DFT results

crystal & symmetry & system & functional & remark & Np↑ − Np↓ in the atom's PAW sphere [electrons] \\
\hline
theta-alumina & - & vacancy–N complex (V_Al–N_O), charge -1, spin 1/2, on the Al site with 4 O at a mean 1.77 Å and the O site with 3 Al at a mean 1.79 Å, about C1 symmetry, nucleus: O with 4 Al at 1.78 to 2.03 Å, 2.89 Å from the atom with the most spin & HSE & this charge is never the stable one & 0.007 \\
ordered Hf₀.₅Zr₀.₅O₂ & Pc & Y–Ta complex (Y_Zr–Ta_Hf), polar orthorhombic phase, Hf and Zr in alternate (001) planes, charge +1, spin 1/2, about C1 symmetry, nucleus: O with 2 Hf at 2.09 to 2.13 Å, 1 Zr at 2.20 Å and 1 Y at 3.02 Å, 2.7 Å from the atom with the most spin & HSE & a lower, rearranged state exists & 0.044 \\
hexagonal gallium nitride & - & N–Mn complex (Nᵢ–Mn_Ga), charge +1, spin 2, about Cs symmetry, nucleus: N with 1 N at 1.27 Å, 2 Ga at 2.01 Å and 1 Mn at 2.03 Å, part of the defect, 2.03 Å from the atom with the most spin & HSE & a state with opposed spins is lower; not HSE06's ground state & 0.115 \\
hafnon (hafnium silicate) & - & Cu atom occupying a Hf lattice site (Cu_Hf), charge 0, spin 3/2, about Cs symmetry, nucleus: O with 1 Si at 1.63 Å, 1 Cu at 1.99 Å and 1 Hf at 2.14 Å, 1.99 Å from the atom with the most spin, mean of 2 alike & HSE & a lower, rearranged state exists; the ground state is unsure & 0.209 \\